Computed values

* hexagonal Ru in P6$_{3}$/mmc, No. 194, pair of hydrogen and oxygen interstitials, 96-site cell, pair separation 2.05 Å, no common host neighbours, H with 3 and O with 4 Ru neighbours: RPBE on rescaled r²SCAN geometries (remark: not checked against measurements) E$_{bind}$ (> 0 attractive, < 0 repulsive) -0.176 eV
* cubic Mo in Im$\bar{3}$m, No. 229, pair of carbon and hydrogen interstitials, 108-site supercell, pair separation 3.58 Å, 1 common host neighbor, C coordinated by 6 Mo and H by 4 Mo: PBEsol on rescaled r²SCAN geometries (remark: not checked against measurements; the interaction reaches far, so further shells and periodic images may matter) E$_{bind}$ (> 0 attractive, < 0 repulsive) 0.090 eV